{"compound": "gas-phase reaction Al(CH3)3 + SiH(OSiH3)3 → Al(Si(OSiH3)3)(CH3)2 + CH4", "system": "second reactant: a molecular model of a hydride; surface modeled: silica", "method": "transition-state theory with Eckart tunneling on ωB97M-V//ωB97X-D3(BJ)", "remark": "not checked against measurements", "log₁₀ of the rate coefficient in cm³ molecule⁻¹ s⁻¹ at 100 °C in the high-pressure limit": -34.9, "log₁₀ of the rate coefficient in cm³ molecule⁻¹ s⁻¹ at 200 °C in the high-pressure limit": -30.7, "log₁₀ of the rate coefficient in cm³ molecule⁻¹ s⁻¹ at 300 °C in the high-pressure limit": -27.9, "log₁₀ of the rate coefficient in cm³ molecule⁻¹ s⁻¹ at 400 °C in the high-pressure limit": -25.9}
{"compound": "gas-phase reaction WCl5 + Si(OH)2(OSiH3)2 → W(OSi(OH)(OSiH3)2)Cl4 + HCl", "system": "second reactant: a molecular model of a geminal silanol; surface modeled: silica", "method": "transition-state theory with Eckart tunneling on r²SCAN-D4//ωB97X-D3(BJ)", "remark": "not checked against measurements; overstated, as the saddle lies below the reactants; strong spin-orbit coupling is left out", "log₁₀ of the rate coefficient in cm³ molecule⁻¹ s⁻¹ at 100 °C in the high-pressure limit": -13.8, "log₁₀ of the rate coefficient in cm³ molecule⁻¹ s⁻¹ at 200 °C in the high-pressure limit": -14.3, "log₁₀ of the rate coefficient in cm³ molecule⁻¹ s⁻¹ at 300 °C in the high-pressure limit": -14.7, "log₁₀ of the rate coefficient in cm³ molecule⁻¹ s⁻¹ at 400 °C in the high-pressure limit": -14.9}
{"compound": "the gas-phase protolysis MoO2Cl2 + CH3CH(CH3)OH → MoO2(CH3CH(CH3)O)Cl + HCl", "method": "transition-state theory with Eckart tunneling on CCSD(T)//ωB97X-D3(BJ)", "remark": "the same calculation in ωB97M-V missed its lab check on rates; its basis overbinds saddles with such heavy atoms, so the barrier is probably too low", "log₁₀ of the rate coefficient in cm³ molecule⁻¹ s⁻¹ at 100 °C in the high-pressure limit": -17.8, "log₁₀ of the rate coefficient in cm³ molecule⁻¹ s⁻¹ at 200 °C in the high-pressure limit": -17.3, "log₁₀ of the rate coefficient in cm³ molecule⁻¹ s⁻¹ at 300 °C in the high-pressure limit": -17.0, "log₁₀ of the rate coefficient in cm³ molecule⁻¹ s⁻¹ at 400 °C in the high-pressure limit": -16.8}
{"compound": "the gas-phase oxidative addition RhCl3 + NH3 → RhH(NH2)Cl3", "method": "transition-state theory with Eckart tunneling on CCSD(T)//ωB97X-D3(BJ)", "remark": "the same calculation in ωB97M-V missed its lab check on rates; a ground state's spin is unsure; a large T1 diagnostic; needs a change of spin, so may be far slower; may be far slower at low pressure; the pair may be trapped as a complex; its basis overbinds saddles with such heavy atoms, so the barrier is probably too low", "log10 of the triplet-channel high-pressure limiting rate coefficient in cm³ molecule⁻¹ s⁻¹ at 100 °C": -21.3, "log10 of the triplet-channel high-pressure limiting rate coefficient in cm³ molecule⁻¹ s⁻¹ at 200 °C": -19.6, "log10 of the triplet-channel high-pressure limiting rate coefficient in cm³ molecule⁻¹ s⁻¹ at 300 °C": -18.4, "log10 of the triplet-channel high-pressure limiting rate coefficient in cm³ molecule⁻¹ s⁻¹ at 400 °C": -17.5}
{"compound": "formation of Ta((CH3)3CNH)(N(CH3)2)3(OH) from Ta((CH3)3CN)(N(CH3)2)3 and H2O in the gas phase", "method": "transition-state theory with Eckart tunneling on PBE0-D3(BJ)//ωB97X-D3(BJ)", "remark": "not checked against measurements; may be far slower at low pressure", "log₁₀ of the rate coefficient in cm³ molecule⁻¹ s⁻¹ at 100 °C in the high-pressure limit": -14.9, "log₁₀ of the rate coefficient in cm³ molecule⁻¹ s⁻¹ at 200 °C in the high-pressure limit": -14.6, "log₁₀ of the rate coefficient in cm³ molecule⁻¹ s⁻¹ at 300 °C in the high-pressure limit": -14.3, "log₁₀ of the rate coefficient in cm³ molecule⁻¹ s⁻¹ at 400 °C in the high-pressure limit": -14.1}
{"compound": "formation of PtH(CH3O)Cl2(CO) from PtCl2(CO) and CH3OH by gas-phase oxidative addition", "method": "transition-state theory with Eckart tunneling on r²SCAN-D4//ωB97X-D3(BJ)", "remark": "the same calculation in ωB97M-V missed its lab check on rates; may be far slower at low pressure; the pair may be trapped as a complex", "log₁₀ of the rate coefficient in cm³ molecule⁻¹ s⁻¹ at 100 °C in the high-pressure limit": -20.7, "log₁₀ of the rate coefficient in cm³ molecule⁻¹ s⁻¹ at 200 °C in the high-pressure limit": -19.4, "log₁₀ of the rate coefficient in cm³ molecule⁻¹ s⁻¹ at 300 °C in the high-pressure limit": -18.4, "log₁₀ of the rate coefficient in cm³ molecule⁻¹ s⁻¹ at 400 °C in the high-pressure limit": -17.8}
{"compound": "gas-phase reaction between SiH3N(CH3)2 and SiCl2 yielding the insertion product CH3N(CH3)SiH2SiHCl2", "method": "transition-state theory with Eckart tunneling on CCSD(T)//ωB97X-D3(BJ)", "remark": "the same calculation in ωB97M-V missed its lab check on rates; may be far slower at low pressure", "log₁₀ of the rate coefficient in cm³ molecule⁻¹ s⁻¹ at 100 °C in the high-pressure limit": -20.3, "log₁₀ of the rate coefficient in cm³ molecule⁻¹ s⁻¹ at 200 °C in the high-pressure limit": -19.3, "log₁₀ of the rate coefficient in cm³ molecule⁻¹ s⁻¹ at 300 °C in the high-pressure limit": -18.6, "log₁₀ of the rate coefficient in cm³ molecule⁻¹ s⁻¹ at 400 °C in the high-pressure limit": -18.0}
{"compound": "the gas-phase abstraction SiH2Cl2 + H → SiH2Cl + HCl", "method": "transition-state theory with Eckart tunneling on PW6B95-D3(BJ)//ωB97X-D3(BJ)", "remark": "part of the path wasn't followed, so the barrier may be higher", "log₁₀ of the rate coefficient in cm³ molecule⁻¹ s⁻¹ at 100 °C in the high-pressure limit": -16.6, "log₁₀ of the rate coefficient in cm³ molecule⁻¹ s⁻¹ at 200 °C in the high-pressure limit": -15.2, "log₁₀ of the rate coefficient in cm³ molecule⁻¹ s⁻¹ at 300 °C in the high-pressure limit": -14.4, "log₁₀ of the rate coefficient in cm³ molecule⁻¹ s⁻¹ at 400 °C in the high-pressure limit": -13.7}